Calculated properties

Task: estimate the DFT-r2SCAN result for Na2SrIrO4 (I-4m2, tetragonal).
Answer: electric field gradient V_zz at Ir 56.3 ×10²¹ V/m² and η_Q(Ir) 0.00

Q: What does HSE06+SOC give for negative charge carriers (e⁻) in Ta3O6N (Cm, monoclinic)?
A: The Seebeck coefficient S at room temperature and doping concentration 1e+21 cm⁻³ is -11 μV K⁻¹.

Q: What does r2SCAN with HSE06 band edges give for a HfGe/InAlAs2 (110) Schottky junction (remark: this method failed its lab check)?
A: The n-type SBH is 0.36 eV.

Task: estimate the r2SCAN+SOC result for CoRuIr3 (C2/m, monoclinic).
Answer: Co orbital moment for magnetization along the b axis 0.077 μ_B, cobalt orbital moment m_orb for the [0.20 0 1] spin direction 0.087 μ_B and ruthenium orbital moment m_orb for the [0.20 0 1] spin direction 0.005 μ_B

Q: What does DFT-r2SCAN give for Ba5IrAu2 (C2/c, monoclinic)?
A: The electric field gradient V_zz at Ir is 5.45 ×10²¹ V/m², the η_Q(Ir) is 0.40, the unsigned quadrupole coupling constant (QCC) of Ir is 107 MHz, the highest NQR transition frequency for Ir is 55.2 MHz, the electric field gradient V_zz at Au is -10.1 ×10²¹ V/m² and the η_Q(Au) is 0.68.

Q: What does DFT-r2SCAN give for EuGa2As2O7 (R32, rhombohedral)?
A: The root-mean-square displacement of oxygen along the c axis at 298 K is 0.139 Å and the O RMS displacement ⊥ c at 298 K is 0.145 Å.

Task: estimate the DFT-r2SCAN result for the 197Au Mössbauer effect in Pd4Cu5Au (P4/mmm, tetragonal).
Answer: Mössbauer quadrupole splitting of gold -0.72 mm/s, electric field gradient V_zz at Au -6.82 ×10²¹ V/m² and η_Q(Au) 0.00

Task: estimate the r2SCAN with HSE06 band edges result for the point defect Nb_Ti in tetragonal BaTiO3 (P4mm, tetragonal) (at the chemical potential limit most favorable to the defect) (remark: further charges may be stable; By its imaginary polar vibration the perfect crystal would distort at 0 K, and these numbers are for the undistorted form).
Answer: E_f(q = +1, E_F = E_VBM) -3.03 eV and E_f(q = 0, E_F = E_VBM) 0.28 eV

Q: What does B3LYP give for SmRh2 (Fd-3m, cubic) (remark: 4f moments left out)?
A: The net magnetic moment μ is 0.00 Bohr magnetons per atom.
Experiment gives SmRh2 (Fd-3m) a saturation moment per atom of 0.177 μB (cubic Laves).

Task: estimate the DFT-r2SCAN result for CuAlBr4 (P-42c, tetragonal) (remark: signs depend on the cell's orientation).
Answer: second-harmonic generation coefficient d14 -0.21 pm/V

Task: estimate the DFT-r2SCAN result for Y2PtIn3 (Pmm2, orthorhombic).
Answer: electric field gradient V_zz at Pt 34.1 ×10²¹ V/m² and η_Q(Pt) 0.29

Q: What does r2SCAN+SOC give for OsCl4 (Cmmm, orthorhombic)?
A: The orbital contribution to the Os magnetic moment with spins oriented along the c axis is 0.131 μ_B and the Os orbital moment for magnetization along the b axis is 0.084 μ_B.

Q: What does DFT-r2SCAN give for La(SeO4)F (C2/m)?
A: The root mean square displacement (RMSD) of La along the crystallographic a axis at 298 K is 0.093 Å, the u_rms(La) along b at 298 K is 0.097 Å, the root-mean-square displacement of lanthanum along the c axis at 298 K is 0.089 Å, the root mean square displacement (RMSD) of Se along the crystallographic a axis at 298 K is 0.093 Å, the u_rms(Se) along b at 298 K is 0.106 Å and the root-mean-square displacement of selenium along the c axis at 298 K is 0.083 Å.

Q: What does r2SCAN with HSE06 band edges give for the point defect Nb_Al in Ba2AlNbO6 (Fm-3m, cubic) (at the chemical potential limit most favorable to the defect) (remark: further charges may be stable)?
A: The midgap formation energy is -2.28 eV.

Task: estimate the r2SCAN+SOC result for TaFe9Al2 (P4/mmm, tetragonal).
Answer: orbital contribution to the Ta magnetic moment with spins oriented along the c axis -0.034 μ_B

Task: estimate the r2SCAN+rVV10 result for K5AuO2I2 (Pbam).
Answer: electric field gradient V_zz at Au -55.0 ×10²¹ V/m², η_Q(Au) 0.12, unsigned quadrupole coupling constant (QCC) of Au 727 MHz and highest NQR transition frequency for Au 365 MHz

Task: estimate the DFT-r2SCAN result for the 197Au Mössbauer effect in Ba2AuSi (Cmcm, orthorhombic).
Answer: Mössbauer quadrupole splitting of gold 0.78 mm/s, electric field gradient V_zz at Au 6.65 ×10²¹ V/m² and η_Q(Au) 0.82

Task: estimate the DFT-r2SCAN result for Na2Hg2IrO6 (C2/m, monoclinic).
Answer: unsigned quadrupole coupling constant (QCC) of Hg 598 MHz, highest NQR transition frequency for Hg 300 MHz, electric field gradient V_zz at Ir -47.8 ×10²¹ V/m², η_Q(Ir) 0.10, unsigned quadrupole coupling constant (QCC) of Ir 942 MHz and highest NQR transition frequency for Ir 472 MHz

Q: What does r2SCAN with HSE06 band edges give for the point defect Co_Al in Al2(CN2)3 (R-3c, rhombohedral) (reservoirs: phases into which the host would decompose)?
A: The E_f(q = +2, E_F = E_VBM) is 0.10 eV and the E_f(q = +1, E_F = E_VBM) is 0.00 eV.

Task: estimate the r2SCAN+SOC result for negative charge carriers (e⁻) in SrIrIn4 (Pmma, orthorhombic) (remark: The undoped crystal's own electrons and holes change the coefficient by 10 μV/K or more up to 10²¹ per cm³ at 300 K, up to 10²¹ at 600 K and up to 10²¹ at 900 K, and the second set's often at heavier doping and lower temperature too. Those values, of which some even have their sign reversed, hang on the overlap, and on giving electrons and holes the same relaxation time).
Answer: Seebeck coefficient S at T = 900 K and doping concentration 1e+18 cm⁻³ 7 μV K⁻¹, Seebeck coefficient S at T = 900 K and doping concentration 1e+19 cm⁻³ 7 μV K⁻¹, Seebeck coefficient S at T = 900 K and doping concentration 1e+20 cm⁻³ 8 μV K⁻¹ and Seebeck coefficient S at T = 900 K and doping concentration 1e+21 cm⁻³ 9 μV K⁻¹

Q: What does r2SCAN+SOC give for MnFeSi (P-62m, hexagonal)?
A: The orbital contribution to the Mn magnetic moment with spins oriented along the c axis is 0.027 μ_B, the orbital contribution to the Fe magnetic moment with spins oriented along the c axis is 0.084 μ_B, the m_orb(Mn) for M ∥ a is 0.017 μ_B and the m_orb(Fe) for M ∥ a is 0.054 μ_B.

Task: estimate the DFT-r2SCAN result for NiPdPtAl (Pmmm, orthorhombic).
Answer: electric field gradient V_zz at Pt -16.7 ×10²¹ V/m², η_Q(Pt) 0.50 and η_Q(Al) 0.20

Task: estimate the r2SCAN+SOC result for Ta2Ni3Si Laves phase.
Answer: MAE density -0.39 MJ/m³ and magnetic anisotropy ΔE -0.038 meV per magnetic atom

Task: estimate the r2SCAN+rVV10 result for BaScAu2Sb2 (P-3m1, trigonal).
Answer: electric field gradient V_zz at Au 23.4 ×10²¹ V/m², η_Q(Au) 0.00, unsigned quadrupole coupling constant (QCC) of Au 309 MHz and highest NQR transition frequency for Au 154 MHz

Q: What does r2SCAN with HSE06 band edges give for interstitial O in two-layer pseudowollastonite (CaSiO3) (C2/c)?
A: The zero-phonon line for electron capture in charge state +1 is 5.50 eV, the reorganisation energy λ for electron capture by a centre of charge +1 is 1.59 eV, the mean energy of the phonons coupled to electron capture by a center of charge +1 is 77 meV, the Huang–Rhys factor S (lower bound, electron capture, q = +1) is 20.7, the classical NMP barrier (e⁻ capture, initial charge state +1) is 2.40 eV and the PL peak position for radiative electron capture by the +1 charge state is 3.91 eV.

Task: estimate the r2SCAN+SOC result for MnPd4Sb (C2/m, monoclinic).
Answer: manganese orbital moment m_orb for the [0.97 0 1] spin direction 0.017 μ_B and Mn orbital moment for magnetization along the b axis 0.017 μ_B

Q: What does DFT-r2SCAN give for the point defect V_Si⁰ in scheelite-type ZrSiO4 (Si-rich regime)?
A: The unrelaxed formation energy E_f is 14.96 eV.

Task: estimate the DFT-r2SCAN result for the 197Au Mössbauer effect in LaCuAu2 (C2/c, monoclinic).
Answer: Mössbauer quadrupole splitting of gold -2.13 mm/s, electric field gradient V_zz at Au -19.8 ×10²¹ V/m² and η_Q(Au) 0.31

Q: What does DFT-r2SCAN give for Hf2Au3 (P4/nmm, tetragonal)?
A: The number of interstitial electrons per formula unit is 0.03.

Q: What does HSE06+SOC give for In0.125Al0.6875Ga0.1875N/AlN on AlN(0001)?
A: The conduction-band offset (AlN minus In0.125Al0.6875Ga0.1875N) is 1.127 eV and the calculated band gap of In0.125Al0.6875Ga0.1875N is 4.100 eV.

Q: What does DFT-r2SCAN give for ferroelectric KH2PO4?
A: The rms vibrational amplitude of potassium along a single axis at T = 298 K is 0.138 Å, the rms vibrational amplitude of hydrogen along a single axis at T = 298 K is 0.160 Å, the rms vibrational amplitude of phosphorus along a single axis at T = 298 K is 0.109 Å and the rms vibrational amplitude of oxygen along a single axis at T = 298 K is 0.131 Å.

Q: What does r2SCAN+SOC give for V4FeRu5 (P4/mmm, tetragonal)?
A: The orbital contribution to the Fe magnetic moment with spins oriented along the c axis is 0.067 μ_B and the m_orb(Fe) for M ∥ a is 0.068 μ_B.